Simulation summary

## orthorhombic U$_{5}$O$_{13}$ (#55)
r2SCAN+U results
net magnetic moment μ: 0.00 μB/atom

## tetragonal K$_{3}$CoO$_{2}$ (#136)
PBE results
net magnetic moment μ: 0.33 μB/atom

## cubic K$_{2}$GeBr$_{6}$ (#225)
r2SCAN+rVV10 results
net magnetic moment μ: 0.00 μB/atom

## rhombohedral Rb$_{4}$NiO$_{3}$ (#146)
r2SCAN results
net magnetic moment μ: 0.25 μB/atom